Calculated properties

- Pd5PrZn2 [I4/mmm, tetragonal]: phonons alone in r²SCAN, at 300 K r2SCAN electron mean free path at room temperature 14.1 nm
- Ni2Po2Cl [R-3m]: phonons alone in r²SCAN, at 300 K r2SCAN electron mean free path at room temperature 8.1 nm
- MgNiAs [P4/nmm]: phonons alone in r²SCAN, at 300 K r2SCAN electron mean free path at room temperature 4.7 nm
- B2HfTiZn [Amm2, orthorhombic]: phonons alone in r²SCAN, at 300 K r2SCAN electron mean free path at room temperature 15.4 nm
- LiPt3Sn2 [P-3m1, trigonal]: phonons alone in r²SCAN, at 300 K r2SCAN electron mean free path at room temperature 12.9 nm
- LuPtSn [F-43m, cubic]: phonons alone in r²SCAN, at 300 K r2SCAN electron mean free path at room temperature 4.7 nm
- BaLiSn3 [I4mm, tetragonal]: phonons alone in r²SCAN, at 300 K r2SCAN electron mean free path at room temperature 7.3 nm
- Ir3Th [Pm-3m, cubic]: phonons alone in r²SCAN, at 300 K r2SCAN electron mean free path at room temperature 11.6 nm
- Ca2MgCd3 [P63/mmc]: phonons alone in r²SCAN, at 300 K r2SCAN electron mean free path at room temperature 11.3 nm
- GaInNi3S2 [R-3m, rhombohedral]: phonons alone in r²SCAN, at 300 K r2SCAN electron mean free path at room temperature 10.2 nm
- Ni3BeH [P4/mmm]: phonons alone in r²SCAN, at 300 K r2SCAN electron mean free path at room temperature 15.3 nm
- B4CaZr [P6/mmm, hexagonal]: phonons alone in r²SCAN, at 300 K r2SCAN electron mean free path at room temperature 11.0 nm